DFT results

At the r2SCAN molecular dynamics level, the recoil ejection of SiF3 from the surface of HF-treated Si(110) (starting termination of one H per top Si, uptake of 4.8 HF per nm²) (single 5.905 eV recoil event, entire SiF3 fragment knocked perpendicularly away from the surface, initially held by 1 Si–Si bond with its Si atom 1.43 Å lower than the highest atom, lateral cell area 1.25 nm², 0 K) shows a Δz of SiF3 at 14.8 fs of 0.53 Å, a Δz of SiF3 at 29.8 fs of 1.03 Å, a Δz of SiF3 at 46.3 fs of 1.51 Å, a Δz of SiF3 at 65.8 fs of 2.00 Å, a Δz of SiF3 at 91.3 fs of 2.52 Å and a Δz of SiF3 at 125.8 fs of 3.00 Å.